compound  symmetry  case  functional  remark  result
HfSTe  P2$_1$/m  2D slab, 2 layers  r2SCAN+D3(BJ)  -  cleavage energy 0.29 J/m2
In$_4$N$_3$P  P3m1  neutral missing In atom (site 2 of 4), 32-atom cell  r2SCAN+SOC  -  density of states within about 0.4 eV of the Fermi level 0.240 states/eV per atom
Ta5W4  I4/mmm  (110) surface, 6.8 Å film  DFT-HSE06  doubtful: the average over energy may be far from the value at the Fermi level itself, and can even change the other way  density of states within about 0.2 eV of the Fermi level 0.699 states/eV per atom
Mg$_4$Co  C2/c  -  PBEsol+SOC  -  density of states within about 0.4 eV of the Fermi level 0.583 states/eV per atom; largest spin moment on one atom 0.988 μB; largest orbital moment on one atom, in size 0.077 μB